Computed values

We ran r2SCAN+rVV10 on GeNbPd in Pnma and found that its net magnetic moment μ is 0.00 μB/atom.
We ran r²SCAN on Cu$_{24}$FeS$_{32}$Sn$_4$W$_3$ in I$\bar{4}$2m and found that its net magnetic moment μ is 0.03 μB/atom.